Calculated properties

orthorhombic calcium stannate in #38 | MACE-MPA-0+D3(BJ) (machine-learned potential) | enthalpy of formation -2.38 eV per atom
monoclinic GeHf2N4 in #11 | PET-OMat-S (machine-learned potential) | enthalpy of formation -1.05 eV per atom